DFT results

crystal	system	method	remark	harmonic vibrational wavenumber ν̃ [cm-1]
α-cristobalite SiO2(101) with a single-silanol density of 4.9 nm⁻²	band of the bend of OH bonded to Si (the higher in wavenumber of 2 such; one mode per cell) at the reacting site before the step O-Ru(C5H5)* + H2O → O-Ru(OH)* + CpH (earlier: RuCp2 binds at O-H and loses Cp as CpH), 1.6 nm² cell	rev-vdW-DF2	such values missed their lab check in r2SCAN+rVV10	1037